DFT results

crystal & symmetry & system & functional & binding energy of the first direct exciton [eV] & first bright exciton energy EX [eV] & refractive index n at 589 nm with electron-hole interaction \\
\hline
tetragonal Cs2NaSbO4 & I-4 & at a pressure of 0.5 GPa & HSE06+BSE & 1.402 & 3.776 & 1.846 \\
okayamalite (Ca2B2SiO7) & - & - & HSE06+BSE & 0.806 & 7.053 & 1.782 \\